| Formula | Case | Theory | Remark | Result |
|---|---|---|---|---|
| non-crystalline Ti0.92La0.08O1.96 | - | r2SCAN+rVV10 | a learned potential made the glass | Cahill minimum lattice thermal conductivity at 300 K 1.2 W/(m K); high-temperature minimum thermal conductivity (Cahill model) 1.4 W/(m K); P-wave velocity V_P 6.24 km/s; v_T 3.25 km/s |
| non-crystalline SiSrOxNy (Si:Sr = 78:22, O:N = 82:18) | - | r2SCAN | a learned potential made the glass | ΔE_f -2.639 eV per atom |
| amorphous Si69Ta21Al10 oxynitride with 20% N | - | a learned potential | - | dens. 3.580 g cm⁻³; atomic number density ρ_0 69.327 atoms/nm³; average cation CN 4.200 |
| non-crystalline Si0.85Ti0.15O2 | - | r2SCAN+rVV10 | a learned potential made the glass | mass density ρ_m 2.34 g cm⁻³ |
| non-crystalline Si–H (88 at.% Si and 12 at.% H, density 2.167 g/cm³) | - | r2SCAN+rVV10 | a learned potential made the glass | Young's modulus 99.601 GPa; average bond length 2.359 Å; energy of formation 0.249 eV per atom; p -0.124 GPa |
| amorphous Ge12As7S81 | - | r2SCAN+rVV10 | a learned potential made the glass | harmonic specific heat at 500 K 0.594 J/(g K); harmonic specific heat at 600 K 0.603 J/(g K) |
| a-B12Fe69Ta19 | - | r2SCAN | a learned potential made the glass | dens. 10.063 g cm⁻³; mean coordination number ⟨r⟩ 12.305; average bond length 2.594 Å; energy of formation 0.057 eV per atom |
| amorphous As14Se59Te27 | - | r2SCAN+rVV10 | a learned potential made the glass | harmonic specific heat at 100 K 0.207 J/(g K); harmonic specific heat at 150 K 0.237 J/(g K); harmonic specific heat at 200 K 0.251 J/(g K); harmonic specific heat at 250 K 0.258 J/(g K); harmonic specific heat at 300 K 0.262 J/(g K); harmonic specific heat at 400 K 0.266 J/(g K) |
| non-crystalline Nb0.92Bi0.08O2.42 | - | r2SCAN+rVV10 | a learned potential made the glass | mean coordination of the cations 5.556; average bond length 1.981 Å; energy of formation -2.752 eV per atom |
| non-crystalline Si0.55Al0.36Zr0.09O1.82 | - | r2SCAN+rVV10 | a learned potential made the glass | Cahill minimum lattice thermal conductivity at 300 K 1.1 W/(m K); high-temperature minimum thermal conductivity (Cahill model) 1.3 W/(m K); P-wave velocity V_P 6.07 km/s; v_T 3.44 km/s |
| non-crystalline O0.6Al0.4 | Cd substitutional on Al, site-averaged, E_F at VBM, referenced to hcp Cd and fcc Al | r2SCAN | the same calculation in HSE06 failed its lab check; a learned potential made the glass | E_form for charge state 0 7.24 eV; E_form for charge state -1 7.72 eV |
| non-crystalline Hf0.55Al0.33Si0.12O1.835 | - | r2SCAN | a learned potential made the glass | static dielectric constant 13.349 |
| amorphous Sn52Ge28W20 oxide | - | r2SCAN+rVV10 | a learned potential made the glass | Cahill minimum lattice thermal conductivity at 300 K 0.80 W/(m K); high-temperature minimum thermal conductivity (Cahill model) 0.86 W/(m K); P-wave velocity V_P 4.21 km/s; v_T 2.34 km/s |
| non-crystalline HfSiOxNy (Hf:Si = 80:20, O:N = 52:48) | - | r2SCAN+rVV10 | a learned potential made the glass | Cahill minimum lattice thermal conductivity at 300 K 0.94 W/(m K); high-temperature minimum thermal conductivity (Cahill model) 1.0 W/(m K); P-wave velocity V_P 4.96 km/s; v_T 2.59 km/s |
| non-crystalline AlSiHfOxNy (Al:Si:Hf = 49:32:19, O:N = 80:20) | - | r2SCAN+rVV10 | a learned potential made the glass | harmonic specific heat at 100 K 0.169 J/(g K); harmonic specific heat at 150 K 0.277 J/(g K); harmonic specific heat at 200 K 0.372 J/(g K); harmonic specific heat at 250 K 0.450 J/(g K); harmonic specific heat at 300 K 0.512 J/(g K); harmonic specific heat at 400 K 0.601 J/(g K) |
| non-crystalline Ge6Se35Si10Te49 | - | r2SCAN+rVV10 | a learned potential made the glass; the alloy has partly unmixed | mass density ρ_m 4.78 g cm⁻³ |
| non-crystalline Al0.7Si0.22Ti0.08O1.65 | - | r2SCAN+rVV10 | a learned potential made the glass; this method failed its lab check; its conductivities tend to be low | thermal conductivity at 100 K from Allen-Feldman theory 0.519 W/(m K); thermal conductivity at 150 K from Allen-Feldman theory 0.799 W/(m K); thermal conductivity at 200 K from Allen-Feldman theory 1.01 W/(m K); thermal conductivity at 250 K from Allen-Feldman theory 1.17 W/(m K); thermal conductivity at 400 K from Allen-Feldman theory 1.43 W/(m K); thermal conductivity at 500 K from Allen-Feldman theory 1.52 W/(m K) |
| non-crystalline As5Ge8S16Se71 | - | r2SCAN with HSE06's shift | a learned potential made the glass | n(1550 nm) 2.512 |
| non-crystalline HfAlZrOxNy (Hf:Al:Zr = 68:20:12, O:N = 72:28) | - | r2SCAN+rVV10 | a learned potential made the glass | mass density ρ_m 8.30 g cm⁻³ |
| non-crystalline SiBAlOxNy (Si:B:Al = 56:29:15, O:N = 70:30) | - | r2SCAN+rVV10 | a learned potential made the glass; the cells have voids | P-wave velocity V_P 6.91 km/s; v_T 4.00 km/s |
| non-crystalline O0.6667Te0.3333 | Ni substitutional on Te, arithmetic mean over sites | HSE06 | this method failed its lab check; a learned potential made the glass; the carrier often lies away from the defect | trap level E_t − E_v (0/-2) 1.54 eV; trap depth E_c − E_t (0/-2) 2.38 eV |
| non-crystalline Y0.55Hf0.2Zr0.2Si0.05O1.725 | - | r2SCAN+rVV10 | a learned potential made the glass | average Hf Born effective charge Z* 4.78 e; average O Born effective charge Z* -2.43 e; average Si Born effective charge Z* 3.29 e; average Y Born effective charge Z* 3.82 e; average Zr Born effective charge Z* 4.92 e |
| non-crystalline Ta0.58Ga0.42O2.08 | - | r2SCAN+rVV10 | a learned potential made the glass | mass density ρ_m 6.71 g cm⁻³ |
| non-crystalline Si0.41Y0.37Sc0.15Al0.07O1.705 | - | r2SCAN | a learned potential made the glass | ΔE_f -3.381 eV per atom |